Calculated properties

Within harmonic transition-state theory on r2SCAN+rVV10//rev-vdW-DF2, the reaction CH2CO* → CH2C* + O* on Ru(10-15) (remark: the same calculation in rev-vdW-DF2 missed its lab check on barriers) is found to have a log10 of the forward rate coefficient in s⁻¹ at 200 °C of 8.5, a log10 of the forward rate coefficient in s⁻¹ at 300 °C of 9.3, a log10 of the forward rate coefficient in s⁻¹ at 400 °C of 9.9, a log10 kb (s⁻¹ per site, unit coverages) at 300 °C of -2.0 and a common logarithm of the reaction probability per molecule striking the surface from the gas at 300 °C of 0.0.

the reaction Mo(PhEt)2* + O* → Mo(PhEt)* + cyclo[C(CH2CH3)(O)CHCHCHCHCH]* on Mo(321) (PhEt: ethylbenzene) was studied in harmonic transition-state theory on optB88-vdW//rev-vdW-DF2 (remark: the same calculation in rev-vdW-DF2 missed its lab check on barriers; close to its periodic image, so may depend on the cell's size; the saddle is only one stage's, and another may be higher; DFT didn't follow the whole path), where its log10 of the forward rate constant in s⁻¹ at 200 °C, per site at unit coverages equals -11.4, its log10 of the forward rate constant in s⁻¹ at 300 °C, per site at unit coverages equals -7.3, its log10 of the forward rate constant in s⁻¹ at 400 °C, per site at unit coverages equals -4.4 and its log10 kb (s⁻¹ per site, unit coverages) at 300 °C equals 3.7.